Computed values

AlN(10-10) (clean surface), surface Al atom (bonded to 3 N, and to Cl of the adsorbate; 0.1 Å above the adsorbate-free surface's top heavy atom) beside reacted Cl2 (split into Cl (on Al) and Cl (on N)), coverage 1.08 per nm² by r²SCAN on r²SCAN+rVV10 geometries (remark: other products may be lower) => Al Bader charge (ground state) 2.40 e, Al Bader charge (core-hole state, incl. hole charge) 2.65 e
bare, unpassivated amorphous Al2O3, surface Al atom (bonded to 4 O; 2.4 Å below the adsorbate-free surface's top heavy atom) beside reacted InMe3 (split into C2H6In (on O) and CH3 (on Al)), coverage 0.90 per nm² by r²SCAN on r²SCAN+rVV10 geometries (remark: one small patch, and a learned potential made the glass; other products may be lower) => Al Bader charge (ground state) 2.48 e, Al Bader charge (core-hole state, incl. hole charge) 2.93 e
Ir (Fm-3m, No. 225), cleavage along a (111) plane doped with Al at Ir sites, 3.91 Al per nm² or 1 per 4 primitive cells of the plane, neutral cell, cut between atomic planes 2.22 Å apart, with Al on the relaxed surface after cleaving by r²SCAN => q_Bader(Al) 1.98 e, nearest Al–Ir separation 2.72 Å, z(Al) − z(topmost host atom) 0.11 Å
hydroxyl-covered hexagonal La2O3(0001) bearing 10.0 OH groups per square nanometer, Al atom (in CH3Al; bonded to C, and to 3 O of the surface) of the adsorbed product of the step O-H* + O-AlMe2* → (O)2AlMe* + CH4 (earlier: AlMe3 monomer binds at O-H and loses Me as CH4), coverage 0.83 per nm² by r²SCAN on r²SCAN+rVV10 geometries (remark: one of several forms of this termination; the surface is metastable, as it has a lower form; the product may have lower forms) => Al Bader charge (ground state) 2.41 e